BaPbHf2O6 (space group Amm2) was studied in vdW-DF3-opt2, where its computed largest spacing between adjacent energy levels near the Fermi level equals 3.686 eV and its computed electronic gap between occupied and empty levels equals 3.686 eV. A film with its surfaces parallel to the (100) planes of Hf2In5 (approx. thickness 10 Å, Tl instead of the outermost In) was studied in PBEsol, where its nearest-neighbor distance averaged over all atoms equals 2.955 Å, its out-of-plane distance between the outermost atoms equals 9.409 Å and its substituent–host NN distance in the slab equals 2.838 Å.